- WCo (Pmma): mBEEF volume 12.5 Å³/atom
- Be1 Se2 Zn1 (R3m), +1% [0001] uniaxial strain: HLE17 computed smallest direct gap 3.123 eV
- LaAgTe (P4/nmm), +1.5% uniaxial strain along [100], other dimensions held: PET-MAD-S 1.6 (machine-learned potential) (remark: without LO-TO splitting) highest zone-center phonon frequency 128 cm-1
- As1 B1 Si2 (I-42d): hybrid DFT (HSE06) computed smallest direct gap 0.653 eV